Calculated properties

HSE03 run on Ni3Cd (P63/mmc) finished: computed band gap = 0.0 eV
hybrid DFT (HSE06) run on MoNi3 (Pm-3m, no. 221) finished: computed band gap = 0.0 eV
DFT (PBEsol) run on HfZrGa2Sn4 (Cmme, no. 67), m/n superlattice, m = 2, n = 2 finished: computed band gap = 0.0 eV
hybrid DFT (HSE06) run on Ba6SnGeO2 (P4/mmm, no. 123), m/n superlattice, m = 1, n = 1 finished: computed band gap = 0.0 eV
HSE06+D3(BJ) run on ZrSnPt2S2Se6 (Pm, no. 6), m/n superlattice, m = 2, n = 2 finished: computed band gap = 1.0 eV
B3LYP run on MgZnC (P4/nmm, no. 129), m/n superlattice, m = 1, n = 1 finished: computed band gap = 2.1 eV
DFT (r2SCAN) run on GeP, sheet, two layers, parallel, P over P finished: computed band gap = 1.2 eV
HSEsol run on HfFeIr2Co2Al2 (P-4m2, no. 115) finished: computed band gap = 0.0 eV
PBEsol+DMFT run on Hf6FeSe2 (P-62m) finished: computed band gap = 0.0 eV
DFT-LDA run on Ca2ZrSiO6 (P4/mmm, no. 123), m/n superlattice, m = 1, n = 1 finished: computed band gap = 3.5 eV
OFR2 run on Sc3Ru2Co (Cmmm) finished: computed band gap = 0.0 eV
revTPSS run on cubic Laves phase NbCr2 finished: computed band gap = 0.0 eV